First-principles data

Q: What does r2SCAN meta-GGA give for tetragonal HgAgCuGeS₄ [I4̄]?
A: The density is 5.551 g/cm³, the mean distance to the nearest neighbour is 2.332 Å, the lattice constant a is 5.632 Å, the lattice constant c is 10.80 Å, the mean distance from Cu to its 4 nearest neighbours is 2.287 Å and the mean distance from Ag to its 4 nearest neighbours is 2.531 Å.